Computed values

With HSE06 on r2SCAN geometries, we obtain for a Zn atom (bonded to 4 O; 3.19 Å from the defect) at an O vacancy (charge +2; the missing O was bonded to 1 In, 1 Ga and 1 Zn; nearest metals Zn at 2.3 Å, In at 2.6 Å, Ga at 2.7 Å, Zn at 3.2 Å and In at 3.4 Å) in InGaZnO4 (amorphous) (remark: such values missed their lab check; a learned potential made the glass; the sign means little, as η is near 1) a ⁶⁷Zn quadrupolar coupling constant C_Q of -24.2 MHz.